Crystal; Method; Electric field for a hole ionisation coefficient of 10⁴ cm⁻¹ [MV/cm]
Ga3InP4 film of thickness 0.97 µm and doping density 1 × 10^16 cm^-3; PBE bands matched to HSE06, with golden-rule ionisation and PBE phonon scattering in an energy-diffusion equation; 0.503
0.5-µm-thick Ga4AsP3 layer doped at 1 × 10¹⁵ cm⁻³; PBE bands matched to HSE06, with golden-rule ionisation and PBE phonon scattering in an energy-diffusion equation; 0.443
1.4-µm-thick Al4AsSb3 layer doped at 1 × 10¹⁵ cm⁻³; PBE bands matched to HSE06, with golden-rule ionisation and PBE phonon scattering in an energy-diffusion equation; 0.439
1.25-µm-thick AlGa3As3P layer doped at 1 × 10¹⁵ cm⁻³; PBE bands matched to HSE06, with golden-rule ionisation and PBE phonon scattering in an energy-diffusion equation; 0.420
1.5-µm-thick AlSb layer doped at 1 × 10¹⁵ cm⁻³; PBE bands matched to HSE06, with golden-rule ionisation and PBE phonon scattering in an energy-diffusion equation; 0.346